Crystal & Space group & Method & Remark & Cell length c [angstrom] \\
\hline
orthorhombic Ge3ZrO8 & Amm2 & GGA-PBE & doubtful & 11.99 \\